Calculated properties

polar orthorhombic (Pca21) ZrO2 with C on 6.25% of the cation sites, stress-free, one quasi-random Zr30C2O64 cell by DFT (LDA) (remark: not checked against measurements) → mean optical permittivity 5.32
monoclinic (P21/c) ZrO2 with Pb on 6.25% of the cation sites and compensating vacancies on 3.12% of the O sites, stress-free, one quasi-random Zr30Pb2O62 cell by DFT (r2SCAN) (remark: not checked against measurements) → mean optical permittivity 4.98
tetragonal ZrO2 (P42/nmc) whose cation sites are 6.25% Y and 3.12% Ti and whose O sites are 1.56% vacant for charge compensation, zero external stress, random alloy modelled by one Zr29Y2TiO63 SQS by hybrid DFT (HSE06) (remark: not checked against measurements) → mean optical permittivity 4.69
Ti-doped tetragonal Hf0.5Zr0.5O2 (P42/nmc) with 18.8% of the cation sites substituted, zero external stress, random alloy modelled by one Hf13Zr13Ti6O64 SQS by DFT (r2SCAN) (remark: not checked against measurements; the tetragonal cell is distorted, and is tetragonal only on average; the cell is held, and may deform if free) → mean optical permittivity 5.07
monoclinic (P21/c) Hf0.5Zr0.5O2 with La on 18.8% of the cation sites and compensating vacancies on 4.69% of the O sites, stress-free, one quasi-random Hf13Zr13La6O61 cell by r²SCAN+rVV10 (remark: not checked against measurements) → mean optical permittivity 4.60
tetragonal (P42/nmc) Hf0.5Zr0.5O2 with Ta on 6.25% of the cation sites and N on 3.12% of the anion sites, stress-free, one quasi-random Hf15Zr15Ta2O62N2 cell by DFT (PBEsol) (remark: not checked against measurements; the cell is held, and may deform if free) → mean optical permittivity 5.51
vacancy-compensated Cr-doped Pca2₁ ZrO2, Cr on 6.25% of cation sites and vacancies on 1.56% of O sites, zero external stress, random alloy modelled by one Zr30Cr2O63 SQS by r²SCAN+rVV10 (remark: not checked against measurements) → mean optical permittivity 5.09
monoclinic (P21/c) ZrO2 with S on 3.12% of the anion sites, stress-free, Zr32O62S2 cell by r²SCAN+rVV10 (remark: not checked against measurements) → mean optical permittivity 5.16
Y:HfO2 (polar Pca2_1, 12.5% cation substitution, dopants clustered on adjacent sites, compensating vacancies on 3.12% of O sites), unstrained Hf28Y4O62 supercell by r²SCAN+rVV10 (remark: not checked against measurements) → mean optical permittivity 4.59
Fe-doped m-Hf0.5Zr0.5O2 (P21/c), 6.25 cat% Fe, with 1.56% compensating O vacancies, zero external stress, random alloy modelled by one Hf15Zr15Fe2O63 SQS by DFT (LDA) (remark: not checked against measurements) → mean optical permittivity 5.31
tetragonal (P42/nmc) HfO2 with In on 3.12% of the cation sites and Ta on 3.12% of the cation sites, stress-free, one quasi-random Hf30InTaO64 cell by DFT (LDA) (remark: not checked against measurements; the cell is held, and may deform if free) → mean optical permittivity 5.24
HfO2 in the tetragonal P42/nmc phase, in-plane lattice fixed to the polar phase's (011) plane at -1% biaxial strain, most stable orientation of this phase by DFT (PBEsol) (remark: not checked against measurements; the tetragonal cell is distorted, and is tetragonal only on average) → mean optical permittivity 5.12
tetragonal (P42/nmc) HfO2 with Gd on 6.25% of the cation sites and compensating vacancies on 1.56% of the O sites, clamped to the polar phase's (001) plane at -3% biaxial strain, in its own lowest orientation, one quasi-random Hf30Gd2O63 cell by DFT (LDA) (remark: not checked against measurements) → mean optical permittivity 5.19
tetragonal (P42/nmc) HfO2 with Zr on 25% of the cation sites, with the dopants filling adjacent cation planes in turn, normal to the polar phase's c axis, stress-free, Hf24Zr8O64 cell by DFT (r2SCAN) (remark: not checked against measurements) → mean optical permittivity 4.82
strontium-doped tetragonal Hf0.5Zr0.5O2 (space group P42/nmc) with Sr on 3.12% of its cation sites and compensating vacancies on 1.56% of its O sites, polar-phase (001) in-plane lattice, ε_∥ = -2%, this phase in its lowest-energy epitaxial orientation, single quasirandom Zr16Hf15SrO63 supercell by DFT (LDA) (remark: not checked against measurements) → mean optical permittivity 5.35
beryllium-doped tetragonal Hf0.5Zr0.5O2 (space group P42/nmc) with Be on 3.12% of its cation sites and compensating vacancies on 1.56% of its O sites, polar-phase (001) in-plane lattice, ε_∥ = -2%, this phase in its lowest-energy epitaxial orientation, single quasirandom Zr16Hf15BeO63 supercell by DFT (LDA) (remark: not checked against measurements) → mean optical permittivity 5.33